DFT results

LiSiBO4 (space group I-4) by r2SCAN0 -> magnetic moment 0.0 μB/atom
CaMn2F6 (space group P4_2/mnm) by r2SCAN+U -> magnetic moment 0.0 μB/atom
Li2BaSe2 (space group P-3m1) by DFT-r2SCAN -> magnetic moment 0.0 μB/atom
YFe2Al (space group Pmma) by DFT-r2SCAN (remark: the magnetic order is undecided) -> magnetic moment 1.1 μB/atom
Ac6PtTe5 (space group C2/m) by vdW-DF-cx -> magnetic moment 0.0 μB/atom
NaCr2S4 (space group P2/m) by DFT-r2SCAN -> magnetic moment 0.7 μB/atom
K6MgTe4 (space group P6_3mc) by r2SCAN+rVV10 -> magnetic moment 0.0 μB/atom
Co3PdTe8 (space group C2/m) by r2SCAN+rVV10 -> magnetic moment 0.0 μB/atom